{"formula": "ScTi2Ru3 (1 1 0) surface", "sg": "P4/mmm", "case": "8.7 Å film", "xc": "DFT (PBEsol)", "remark": "doubtful", "D(E) averaged from about 0.2 eV below to about 0.2 eV above EF [states/eV per atom]": 0.804}